Calculated properties

1. Y at the coincidence interface of Cu(111) with O-terminated α-quartz SiO2(0001), one solute atom per 0.66 nm², matched at 4:1 surface cells, rotated by 0°, SiO2 strained by 2.8% and 2.8%: RPBE (remark: the same calculation in r2SCAN missed its lab check; an idealized interface, with no sites tried inside the SiO2; may depend strongly on the coverage; the conductor would break within itself first; the bare oxygen-rich face may have a lower form) Rice-Wang change in the work of separation per solute atom (negative if embrittling) (solute on the Cu fracture surface) 3.20 eV
2. Ta5N6 (P63/mcm, #193), nitrogen-site manganese: PBEsol on r²SCAN geometries (remark: a structure wasn't relaxed in its final electronic state) magnetic moment of Mn 0 μB
3. yttrium- and vanadium-doped TiO2 anatase (1 Y and 1 V in place of titanium in 16 formula units), lowest arrangement found, stress-free, space group P1, the ideal anatase cell's axes a ≤ b, single domain at 0 K and fixed strain: DFT-PBEsol (remark: the same calculation in r2SCAN+rVV10 missed its lab check; the cell is polar, so this may be a frozen ferroelectric's response) lowest principal static permittivity 27.0, middle principal static permittivity 49.5, highest principal static permittivity 60.8
4. Ag at the symmetric Σ11 (113)[1-10] tilt GB in face-centered cubic Rh, substituting for Rh, 8.35 solute atoms per nm²: PBEsol + Landauer transport (remark: the same calculation in r2SCAN missed its lab check on pure metals' clean boundaries; may not be converged) specific resistance added to the clean boundary's 0.352 fΩ m², specific resistance 0.554 fΩ m², mean electron reflection probability 56.5 %, Landauer conductance per area 1.021 ×10¹⁵ S/m²
5. solid Ru(C20H28) (C20H28 has SMILES CC(C)(C)C([c-]1cccc1)C([c-]1cccc1)C(C)(C)C), molecular crystal, space group Pbca, 8 formula units per primitive cell: r²SCAN-D4//rev-vdW-DF2 (remark: the same calculation in rev-vdW-DF2 missed its lab check on differences between like compounds) static sublimation energy (no vibrations) 113.0 kJ/mol, sublimation enthalpy at 298 K (estimated as the static energy minus 2RT) 108.1 kJ/mol, D4 dispersion part of the static sublimation energy 75.9 kJ/mol
6. Al2SiO5 in the amorphous state, one Ne atom, at one cell's bottleneck, in a ring of 3 Al, 3 Si and 6 O atoms, centred 1.69 Å from the nearest atom of the undisturbed glass, closest contact Ne to O 2.36 Å: r²SCAN+rVV10 (remark: not checked against measurements; a learned potential made the glass) barrier to permeation (highest point of the easiest path through the glass, relative to the free gas) 1.11 eV, barrier to diffusion (highest point of the easiest path through the glass, relative to the lowest site) 1.17 eV, zero-point correction to the barrier to permeation 0.04 eV
7. BiSbTe3 (P2/m, #10), bismuth-site scandium, an ordered alloy, with the pure elements as reservoirs: rev-vdW-DF2 with HSE06 band edges (remark: an unsure finite-size correction; not checked against measurements) formation energy with Fermi level in mid gap -2.41 eV, most stable charge with Fermi level in mid gap 0.00 e
8. clean Co(0001) surface, Cl atom (bonded to Al, and to Co of the surface; one of 3 alike) of intact adsorbed AlCl3, coverage 1.19 per nm²: PBEsol ΔSCF on r²SCAN+rVV10 geometries (remark: its lab check passed, but had no case like this; at best metastable, as a reacted form is lower) core-level Cl 2p3/2 binding energy (from the Fermi level, calibrated to one measured line) 198.63 eV
9. the reaction NH* → H* + N* on Ir(211) precovered with 9.1 NH per nm², 1.09 nm² cell: harmonic transition-state theory on rev-vdW-DF2 (remark: this method missed its lab check on clean surfaces' barriers; the barrier may be too high, as the path starts above the reactants' lowest state; the layer rearranges into a higher form than its reference, and a lower one may exist) log10 of the forward rate constant in s⁻¹ (200 °C) 2.7, log10 of the forward rate constant in s⁻¹ (300 °C) 4.6, log10 of the forward rate constant in s⁻¹ (400 °C) 6.0
10. amorphous In-Ga-Zn-O (In:Ga:Zn = 10:1:1), O atom (bonded to 3 In and 1 Ga; 3.94 Å from the defect) at interstitial H (charge +1; as a hydroxyl; nearest metals Zn at 2.5 Å, In at 2.8 Å, In at 2.9 Å, In at 2.9 Å and In at 3.0 Å): DFT-r2SCAN (remark: not checked against measurements; a learned potential made the glass; without the cell's charged background, about 0.2 eV higher per unit of positive charge; with the core hole its sign may differ) initial-state O 1s binding-energy shift (relative to its element's mean in the defect-free film) 0.61 eV, initial-state O 1s binding-energy shift (relative to the same atom without the defect) 0.08 eV
11. Ta single atom on free-standing 1L 1H-MoS2 with an opposite-face S divacancy at minimum separation, at 4% biaxial tensile strain: r²SCAN+rVV10 (remark: this method missed its lab check) binding energy (at its deepest site, against the free atom, positive if bound) 7.46 eV, energy relative to the free atom (at the transition state for passing through) -5.64 eV, energy relative to bulk Ta (at its deepest site) 0.84 eV, energy relative to bulk Ta (at the transition state for passing through) 2.67 eV, energy relative to an adatom on the pristine sheet (at its deepest site) -3.77 eV, energy relative to an adatom on the pristine sheet (at the transition state for passing through) -1.95 eV
12. elementary step Ta(CH3)3Cl2(ads) + H(ads) → Ta(CH3)3Cl(ads) + HCl(ads) on Al-terminated Al3Ta(110) at a precoverage of 17.2 H nm⁻², 1.4 nm² cell: harmonic transition-state theory on RPBE//rev-vdW-DF2 (remark: the surface itself rearranges; the layer rearranges into a higher form than its reference, and a lower one may exist; the barrier may be too high, as the path starts above the reactants' lowest state; the search may have missed a lower arrangement of the layer; may include a further rebuilding of the surface; the path's real top is probably higher; a lower path may have been missed; only an estimate, as no saddle converged; may be too fast, as any rise to the separated fragments isn't counted) log10 of the forward rate constant in s⁻¹ (200 °C, per site at unit coverages) -19.9, log10 of the forward rate constant in s⁻¹ (300 °C, per site at unit coverages) -13.7, log10 of the forward rate constant in s⁻¹ (400 °C, per site at unit coverages) -9.4
13. fluorinated α-Al2O3(0001), with 15.3 bridging F per nm², band of the Al-F stretch of F bonded to two Al (mixed with the symmetric Al-F stretch of F bonded to two Al; motion of the slab's own bonds; 20 modes per cell), 1.4 nm² cell: r²SCAN+rVV10 (remark: such values missed their lab check in r2SCAN+rVV10) harmonic wavenumber of the band's lowest mode 641 cm-1, harmonic wavenumber of the band's highest mode 710 cm-1
14. wurtzite-type Al0.75Sc0.25N containing Hf at 6.25% of cation sites and charge-balancing cation vacancies at 2.08% of cation sites, (0001) film at +2% biaxial strain, one quasi-random Al32Sc12Hf3N48 cell, lowest unconstrained path found for polarization reversal in 48 formula units: DFT-PBEsol (remark: not checked against measurements) switching barrier 32.1 meV per formula unit
15. gaseous MoHCl4, name: tetrachlorohydridomolybdenum: binary-encounter-Bethe (BEB) theory on G0W0 levels//ωB97X-D3(BJ) (remark: not checked against measurements) electron-impact ionization rate coefficient (Maxwellian electrons, kT = 2 eV) 3.9e-16 m³/s, electron-impact ionization rate coefficient (Maxwellian electrons, kT = 3 eV) 3.6e-15 m³/s, electron-impact ionization rate coefficient (Maxwellian electrons, kT = 5 eV) 2.5e-14 m³/s, electron-impact ionization rate coefficient (Maxwellian electrons, kT = 10 eV) 1.4e-13 m³/s
16. SiH3SiH2 adsorbed on Si-terminated Mo3Si(110) precovered with 8.9 Si per nm², 1.35 nm² cell: r²SCAN+rVV10//rev-vdW-DF2 (remark: the same calculation in rev-vdW-DF2 missed its lab check on clean surfaces) formation energy (against SiH4(g) and H2(g)) -0.97 eV
17. monoclinic HfO2 (P21/c, #14), complex of hafnium-site tin and hafnium-site tungsten, charge -2, spin 1, about C1 symmetry, nucleus: W with 7 O at 1.97 to 2.21 Å, part of the defect and with the most spin: DD-PBE0 on HSE06 geometries net spin on the atom (in its Voronoi cell) 1.479 electrons
18. reaction of adsorbed HCOOH with adsorbed O to give adsorbed HCOO and adsorbed OH on Ru(10-15) pre-covered with 8.9 O atoms per nm², 1.35 nm² cell: rev-vdW-DF2 (remark: not checked against measurements; the layer rearranges into a higher form than its reference, and a lower one may exist; the search may have missed a lower arrangement of the layer) reaction energy (each species adsorbed separately) -0.85 eV
19. Hf0.5Zr0.5O2:Be (Pca2₁, 3.12% cation-site substitution, 1.56% of O sites vacant for charge balance), (001) film at 0% biaxial strain, one quasi-random Zr16Hf15BeO63 cell, uniform polarization reversal with oxygen crossing the cation planes, through Pbcm: r²SCAN+rVV10 volume per cation site (at the transition state) 32.80 Å³, calculated band gap (at the transition state) 3.97 eV
20. amorphous In-Ga oxide (In:Ga = 1:2), O atom (bonded to 1 In and 2 Ga; to 1 In and 3 Ga without the defect; 1.88 Å from the defect) at an O vacancy (charge +2; the missing O was bonded to 1 In and 2 Ga; nearest metals Ga at 2.0 Å, Ga at 2.3 Å, In at 2.5 Å, Ga at 2.9 Å and Ga at 3.1 Å): DFT-r2SCAN (remark: such values missed their lab check; a learned potential made the glass) quadrupole coupling C_Q of ¹⁷O 5.42 MHz, field-gradient asymmetry η 0.49
21. non-crystalline HfO2 layer over a non-crystalline InGaZnO4 underlayer, O atom (bonded to 1 Zn at 1.91 Å and 2 In at 2.04 to 2.14 Å; 5.2 Å from the defect's centre; 5.3 Å into the amorphous InGaZnO4 from the interface) at a Ga vacancy with added 2 H (charge +2; spin moment 1 μB; 2.3 Å into the amorphous InGaZnO4 from the interface) in a stack: HSE06 ΔSCF (remark: atoms' shifts narrowly missed their lab check; one small model of the interface; the mean of any spin-split line; includes a wider rearrangement of the stack; atoms move off their sites) core-level O 1s binding-energy shift (relative to the same atom without the defect) 0.02 eV
22. Pt(CO) adsorbed on Si-terminated PtSi(011) (axes b < a < c) precovered with 15.8 Si per nm², 1.58 nm² cell: rev-vdW-DF2 (remark: the surface itself rearranges; the search may have missed a lower arrangement of the layer) shortest bond from adsorbate Pt to surface Si 2.39 Å, Pt-C bond length within the adsorbate 1.92 Å, C-O bond length within the adsorbate 1.15 Å
23. Ti5Si3 (P63/mcm), Ge migration by the vacancy mechanism, starting from Ge on Ti's site and a vacancy of Ti, whose lowest pair has Ge moved to Si's site: DFT-r2SCAN (remark: this method missed its lab check; an upper bound) activation energy of diffusion at a fixed vacancy concentration 2.11 eV
24. α-quartz SiO2 (P3221), C on O's site next to Ge on Si's site, in its lowest form at each charge: DFT-HSE06 (remark: the supercell may bias an open shell's anisotropy; not checked against measurements) slope of the formation energy with tensile biaxial strain in the (001) plane (charge 0) -53 meV/%, slope of the formation energy with tensile strain under uniaxial stress along [100] (charge 0, minimum over orientations) -57 meV/%, slope of the formation energy with tensile strain under uniaxial stress along [100] (charge 0, maximum over orientations) -6 meV/%
25. Ag adatom on bare InAs(110): HSE06//r²SCAN+rVV10 (remark: the same calculation in r2SCAN+rVV10 missed its lab check on barriers) hopping diffusion barrier in the easiest direction 0.256 eV, hopping diffusion barrier in the second easiest direction 0.676 eV
26. amorphous In-Ga-Zn-O (In:Ga:Zn = 3:1:1), In atom (bonded to 5 O; 3.95 Å from the defect) at an O vacancy (charge +2; the missing O was bonded to 4 In; nearest metals In at 2.2 Å, In at 2.4 Å, In at 2.5 Å, In at 2.8 Å and Zn at 3.3 Å): DFT-r2SCAN (remark: not checked against measurements; a learned potential made the glass; includes a lasting rearrangement of the glass; without the cell's charged background, about 0.2 eV higher per unit of positive charge; with the core hole its sign may differ) initial-state In 1s binding-energy shift (relative to its element's mean in the defect-free film) 0.50 eV, initial-state In 1s binding-energy shift (relative to the same atom without the defect) 0.03 eV
27. Hf0.5Zr0.5O2:Tm (Pca2₁, 6.25% cation-site substitution, 1.56% of O sites vacant for charge balance), stress-free, one quasi-random Hf15Zr15Tm2O63 cell, uniform polarization reversal through the tetragonal structure: r²SCAN+rVV10 (remark: 4f levels left out) volume per cation site (at the transition state) 33.75 Å³, calculated band gap (at the transition state) 4.22 eV
28. exchange reaction HfI4(g) + In(CH3)3(g) → Hf(CH3)I3(g) + In(CH3)2I(g): ωB97M-V//ωB97X-D3(BJ) (remark: not checked against measurements) reaction enthalpy at 298 K -14.5 kJ/mol, Gibbs energy of reaction at 100 °C and 1 bar -20.6 kJ/mol, Gibbs energy of reaction at 200 °C and 1 bar -22.9 kJ/mol, Gibbs energy of reaction at 300 °C and 1 bar -25.5 kJ/mol, Gibbs energy of reaction at 400 °C and 1 bar -28.2 kJ/mol
29. interstitial Ru in amorphous TiSi2O6, charge 0, mean over cells: DD-PBE0 on r²SCAN geometries (remark: not checked against measurements; a learned potential made the glass; an electronic state is unsure; charge or spin leaves the guest in some cells; a saddle is unconfirmed; a lower path may be missing) barrier to migrate 10 Å from its lowest site 1.58 eV
30. product complex of the gas-phase protolysis Ta(N(CH3)2)5 + CH3CH(CH3)OH → Ta(CH3CH(CH3)O)(N(CH3)2)4 + HN(CH3)2, singlet: ωB97X-D3(BJ) entropy at 298 K and 1 bar relative to the separated reactants -210.5 J/(mol K), total Hirshfeld charge on the first reactant's atoms 0.07 e
31. Ga at an Mo site in a-Mo2C, mean over sites: DFT-r2SCAN (remark: a learned potential made the glass) Bader charge of Ga 0.05 e, Bader volume of Ga 13.3 Å³, magnetic moment of Ga 0 μB, distance from Ga to its nearest atom 2.31 Å
32. β-Ga2O3, gallium-site beryllium, on the Ga site with 4 O neighbours at a mean 1.84 Å, net spin 2 μB at charge +1 and 1 μB at charge 0: HISS (remark: the same atoms are lower as another defect; this method missed its lab check) transition level above valence band (+1/0) 1.12 eV, transition level below conduction band (+1/0) 4.27 eV